Task: estimate the HSE06 (partly with r2SCAN force constants) + T-matrix and Boltzmann transport result for a Ca substitutional on Zn in ZnInGaO₄ (#160) (ordered approximant, 1×10²⁶ neutral defects/m³) (remark: the same calculation in r2SCAN missed its lab check; the real, disordered material conducts heat much less well).
Answer: lattice thermal conductivity at 300 K (perpendicular to c) 25.5 W/(m K) and lattice thermal conductivity at 300 K (along c) 18.3 W/(m K)

Task: estimate the PBEsol (partly with r2SCAN force constants) + T-matrix and Boltzmann transport result for a Be substitutional on Si in 4H-SiC (#186) (polytype 4H, site Si_h, q = -2, carrier scattering excluded, direction-averaged) (remark: the same calculation in r2SCAN missed its lab check on dopants that give free carriers; the defect's scattering is probably a little low; the change in the bonds probably reaches beyond the atoms calculated).
Answer: lattice thermal conductivity at 300 K (1e17 defects/cm³) 425 W/(m K), lattice thermal conductivity at 300 K (1e18 defects/cm³) 424 W/(m K), lattice thermal conductivity at 300 K (1e19 defects/cm³) 411 W/(m K), lattice thermal conductivity at 300 K (1e20 defects/cm³) 332 W/(m K) and lattice thermal conductivity at 300 K (1e21 defects/cm³) 173 W/(m K)

Q: What does HSE06 (partly with r2SCAN force constants) + Boltzmann transport (3- and 4-phonon and isotope scattering) give for corundum-type Ga₂O₃ (isotropic average) (remark: not checked against measurements)?
A: The lattice thermal conductivity at 300 K (free paths limited by boundaries to 20 nm) is 5.71 W/(m K), the lattice thermal conductivity at 300 K (free paths limited by boundaries to 100 nm) is 8.69 W/(m K) and the lattice thermal conductivity at 300 K (free paths limited by boundaries to 1000 nm) is 12.5 W/(m K).

Task: estimate the PBEsol (partly with r2SCAN force constants) + T-matrix and Boltzmann transport result for an As substitutional on B in cubic BP (charge-neutral) (remark: the same calculation in r2SCAN missed its lab check; rough, as it's largely extrapolated to long waves; rough, as its electronic state depends on the k-points).
Answer: lattice thermal conductivity at 300 K (1e21 defects/cm³) 42.2 W/(m K)

Task: estimate the PBEsol (partly with r2SCAN force constants) + T-matrix and Boltzmann transport result for a Se substitutional on N in GaN (defects of charge +1, no scattering by free electrons or holes, mean over crystal directions) (remark: the same calculation in r2SCAN missed its lab check on dopants that give free carriers; the defect's scattering is probably a little low).
Answer: lattice thermal conductivity at 300 K (1e17 defects/cm³) 224 W/(m K), lattice thermal conductivity at 300 K (1e18 defects/cm³) 220 W/(m K), lattice thermal conductivity at 300 K (1e19 defects/cm³) 193 W/(m K), lattice thermal conductivity at 300 K (1e20 defects/cm³) 115 W/(m K) and lattice thermal conductivity at 300 K (1e21 defects/cm³) 44.2 W/(m K)

Task: estimate the PBEsol (partly with r2SCAN force constants) + T-matrix and Boltzmann transport result for an In substitutional on Si in β-Si₃N₄ (N_defect = 1e20 cm^-3, charge state -1, free-carrier scattering omitted) (remark: the same calculation in r2SCAN missed its lab check on dopants that give free carriers; the defect's scattering is probably a little low; may not be converged in the phonon mesh; this method makes the pure crystal's conductivity far too high).
Answer: lattice thermal conductivity at 300 K (perpendicular to c) 41.8 W/(m K) and lattice thermal conductivity at 300 K (along c) 75.9 W/(m K)

Q: What does PBEsol (partly with r2SCAN force constants) + T-matrix and Boltzmann transport give for an O substitutional on N in AlN (direction-averaged, q = +1, n_def = 1e20 cm⁻³, carrier-phonon scattering not included) (remark: the same calculation in r2SCAN missed its lab check on dopants that give free carriers)?
A: The lattice thermal conductivity at 300 K (with only the defect's mass change) is 312 W/(m K).

Task: estimate the r2SCAN + T-matrix and Boltzmann transport result for a Mn substitutional on Al in α-Al₂O₃ (q = +1, S = 3/2, n_def = 1×10²⁰ cm⁻³, without phonon–carrier scattering, orientational average) (remark: this method missed its lab check on dopants that give free carriers; the defect's scattering is probably a little low; leaves out scattering by the defect's spin or reorientation).
Answer: lattice thermal conductivity at 300 K (with only the defect's force-constant change) 38.0 W/(m K)

Task: estimate the HSE06 (partly with r2SCAN force constants) + T-matrix and Boltzmann transport result for a Zr substitutional on B in BN (#216) (N_defect = 1e20 cm^-3, charge state +1, free-carrier scattering omitted) (remark: the same calculation in r2SCAN missed its lab check on dopants that give free carriers; the defect's scattering is probably a little low; from a small supercell, whose images affect the defect strongly).
Answer: lattice thermal conductivity at 300 K (with only the defect's force-constant change) 316 W/(m K)

Q: What does r2SCAN + T-matrix and Boltzmann transport give for interstitial Fe in MgO (Fm-3m) (charge +2, 4 unpaired electrons, no free-carrier scattering) (remark: this method missed its lab check on dopants that give free carriers; the defect's scattering is probably a little low; leaves out scattering by the defect's spin or reorientation; rough, as an atom is too loosely held to be harmonic)?
A: The lattice thermal conductivity at 300 K (1e17 defects/cm³) is 53.7 W/(m K), the lattice thermal conductivity at 300 K (1e18 defects/cm³) is 53.2 W/(m K), the lattice thermal conductivity at 300 K (1e19 defects/cm³) is 49.1 W/(m K), the lattice thermal conductivity at 300 K (1e20 defects/cm³) is 30.9 W/(m K) and the lattice thermal conductivity at 300 K (1e21 defects/cm³) is 9.99 W/(m K).

Q: What does HSE06 (partly with r2SCAN force constants) + T-matrix and Boltzmann transport give for a Ga substitutional in diamond (C) (q = -1, without phonon-carrier scattering) (remark: the same calculation in r2SCAN missed its lab check on dopants that give free carriers; rough, as it's largely extrapolated to long waves)?
A: The lattice thermal conductivity at 300 K (1e21 defects/cm³) is 190 W/(m K).

Q: What does PBEsol (partly with r2SCAN force constants) + T-matrix and Boltzmann transport give for H on As's site in zinc-blende GaAs (F-43m) (charge +2, H relaxed off the site, no free-carrier scattering, 1e20 defects/cm³) (remark: the same calculation in r2SCAN missed its lab check on dopants that give free carriers; rough, as an atom is too loosely held to be harmonic)?
A: The lattice thermal conductivity at 300 K (with only the defect's mass change) is 30.3 W/(m K).